Calculated properties

AsNb3P2 (#44), +1% uniaxial strain parallel to [100] / PET-OMat-S (machine-learned potential) / energy difference ΔE with respect to the unstrained lattice 0.969 meV atom⁻¹ / uniaxial stress (+ tensile, − compressive) 1.885 GPa
AlIn5P6 (#6), +2% biaxial strain in (001), no Poisson relaxation / PBE / average electron effective mass 0.05 m₀
AlGa2InSe4 (#156), (0001)-plane biaxial strain: -2% / PBE+D3(BJ) / εzz (z normal to the (0001) plane) 1.133 %
Br2Cu2Se (#47), lattice parameters set to Cu2SBr2 values / r2SCAN+D4 / computed band gap Eg 0.0 eV
Cu2In3Sn (Amm2), at 1.5 GPa / r²SCAN / V/N 20 A^3/atom
P2Re3S3 (#189) / PBEsol / average DOS within approximately ±0.2 eV of the Fermi level 0.704 states/eV per atom
N4Nb3Ta (#6) / MACE-MPA-0 (machine-learned potential) / formation energy from the elements -0.8 eV per atom
AcN (P63mc) / MACE-MPA-0 (machine-learned potential) / V/N 25 A^3/atom
NbO4Zr (#18) / r²SCAN / formation energy from the elements -3.2 eV per atom
AlGaInP3 (#156) / PET-OMat-S (machine-learned potential) / V/N 23 A^3/atom
WMo3N2 (Imm2), +3% biaxial strain in the (001) plane / PBE / average DOS within approximately ±0.2 eV of the Fermi level 0.674 states/eV per atom / energy difference ΔE with respect to the unstrained lattice 22.86 meV atom⁻¹ / average in-plane stress (tensile positive) 9.361 GPa
Li6NBr3 (I4/m), started as Cm / MS2 (remark: doubtful: it includes the strain energy of another functional's geometry) / formation energy from the elements -1.1 eV per atom
CdTe3Zn2 (#8), ordered Cm structure with 44% unlike-atom pairs / Stillinger-Weber (force field) / VRH shear modulus G 21.72 GPa / isotropic Young's modulus in the Voigt–Reuss–Hill (VRH) scheme 57.24 GPa / isotropic Poisson ratio (VRH) 0.318 / longitudinal sound velocity vl (polycrystalline) 3.760 km s⁻¹ / aggregate shear-wave velocity VS 1.943 km s⁻¹ / ΘD (elastic) 208.2 K
AgCl4Ga (#12) / MACE-MPA-0+D3(BJ) (machine-learned potential) / V/N 24 A^3/atom
HgZnTe2 (P-4m2), +1.5% biaxial strain in the (110) plane / Stillinger-Weber (force field) / V/N 31 A^3/atom
AgI (#216), initial symmetry I-4m2 / HSE06 / computed band gap Eg 2.0 eV [measured: band gap = 2.8 eV (zincblende)]
Cd2BeS3 (P3m1) / WC / computed band gap Eg 1.5 eV
cubic AgBr6Cs2Sb / PBEsol / one-third of the trace of the high-frequency dielectric tensor 6.104 / orientationally averaged refractive index in the long-wavelength limit 2.471 / birefringence (ne − no) 0.000
Hf2Mg3O7 (#36) / r²SCAN / formation energy from the elements -3.4 eV per atom
4H-CSi (#186), +2% uniaxial strain parallel to [11-20] / RPBE+D3 / energy difference ΔE with respect to the unstrained lattice 5.828 meV atom⁻¹ / uniaxial stress (+ tensile, − compressive) 8.908 GPa
N2TaW (#25) / rev-vdW-DF2 / computed band gap Eg 0.0 eV
InLaLi2 (#225) / PBE / V/N 23 A^3/atom
CNZr2 (#123), (100)-plane biaxial strain: +3% / LDA (remark: without LO-TO splitting) / highest Γ-point phonon frequency 519 cm^-1
MgN4Si2Zn (#7) / PBEsol / average electron effective mass 0.34 m₀
WTi3S3Se5 (Pm), on the lattice of WMo3S3Se5 / LDA / average DOS within approximately ±0.4 eV of the Fermi level 0.534 states/eV per atom
AlGaO3 (#161), (0001)-plane biaxial strain: -3% / PBE+D3(BJ) / average electron effective mass 0.35 m₀
Ga3InSe4 (#156) / PBE+D3(BJ) / V/N 26 A^3/atom
WCrO6 (P4/mmm), -1% biaxial strain in the (001) plane / MACE-MPA-0 (machine-learned potential) / energy difference ΔE with respect to the unstrained lattice 2.864 meV atom⁻¹ / average in-plane stress (tensile positive) -3.596 GPa
MnReS4 (P2/m) / PET-OMat-S (machine-learned potential) / V/N 15 A^3/atom
AlIn2O6Sc (#146), -1% uniaxial strain parallel to [0001] / PBEsol / strain averaged over the two transverse directions 0.232 %
GaS, isolated sheet / PBE+D3(BJ) (remark: without LO-TO splitting) / highest Γ-point phonon frequency 367 cm^-1
Co4NiSi10 (#166), (0001)-plane biaxial strain: +2% / SevenNet-0 (machine-learned potential) / energy difference ΔE with respect to the unstrained lattice 5.285 meV atom⁻¹ / average in-plane stress (tensile positive) 3.487 GPa